| formula | space group | case | functional | r_min(Mo–C), charge state q = +2 [Å] | displacement of Mo from the lattice site in charge state +2 [Å] | r_min(Mo–C), charge state q = +1 [Å] | displacement of Mo from the lattice site in charge state +1 [Å] | r_min(Mo–C), charge state q = 0 [Å] | displacement of Mo from the lattice site in charge state 0 [Å] |
|---|---|---|---|---|---|---|---|---|---|
| cubic C | Fd-3m | Mo on a lattice site | DD-RSH-CAM | 1.80 | 0.55 | 1.83 | 0.13 | 1.84 | 0.04 |